Task: estimate the harmonic transition-state theory on rev-vdW-DF2 result for HCOOH(ads) → CHOH(ads) + O(ads) on MeCp-covered Ru(0001) (1.9 MeCp/nm²) (1.59 nm² cell) (remark: this method missed its lab check on clean surfaces' barriers; an adsorbed state may be short-lived).
Answer: log10 of the site-normalized backward rate constant in s⁻¹ at unit coverages, 300 °C 1.9

Task: estimate the harmonic transition-state theory on RPBE//rev-vdW-DF2 result for dissociation of adsorbed cyclo[CH$_2$CH$_2$CH$_2$CH$_2$CH$_2$CH$_2$] into cyclo[CH$_2$CH$_2$CH$_2$CH$_2$CH$_2$CH]* and H* on Rh(100).
Answer: log10 of the site-normalized backward rate constant in s⁻¹ at unit coverages, 300 °C 9.5 and base-10 logarithm of the reactive sticking coefficient at 300 °C -10.9

Q: What does harmonic transition-state theory on RPBE//rev-vdW-DF2 give for CH$_3$CH$_2$OH(ads) → CH$_3$CHOH(ads) + H(ads) on acetylacetonate-covered Mo(110) (2.3 ligands/nm²) (1.75 nm² cell, acac: acetylacetonate) (remark: the layer has a lower arrangement that the search missed)?
A: The log10 of the site-normalized backward rate constant in s⁻¹ at unit coverages, 300 °C is 5.6.

Task: estimate the harmonic transition-state theory on RPBE//rev-vdW-DF2 result for the reaction HCOOH* → CHOH* + O* on Ir(111) precovered with 2.9 CH2CHCH2 per nm² (1.03 nm² cell).
Answer: log10 of the site-normalized backward rate constant in s⁻¹ at unit coverages, 300 °C 6.6

Q: What does harmonic transition-state theory on RPBE//rev-vdW-DF2 give for adsorbed SiHCl$_3$ → adsorbed SiHCl$_2$ + adsorbed Cl on Ni/Si-terminated NiSi(111) bearing 1.9 acac ligands per nm² (1.54 nm² cell, acac: acetylacetonate) (remark: the path may rise further; only an estimate, as no saddle converged)?
A: The log10 of the site-normalized backward rate constant in s⁻¹ at unit coverages, 300 °C is -3.2 and the base-10 logarithm of the reaction probability per incident gas molecule at 300 °C, if not blocked by the layer is -15.4.

Q: What does harmonic transition-state theory on rev-vdW-DF2 give for the reaction Al(acac)Cl2* → Al(acac)Cl* + Cl* on Al-terminated NiAl(100) (acac: acetylacetonate) (remark: this method missed its lab check on barriers)?
A: The log10 of the site-normalized backward rate constant in s⁻¹ at unit coverages, 300 °C is 9.9 and the base-10 logarithm of the reactive sticking coefficient at 300 °C is 0.0.